Simulation summary

Compound; Space group; Functional; Calculated smallest direct gap [eV]
SiCO4; Cmmm; HSE06@PBE; 4.525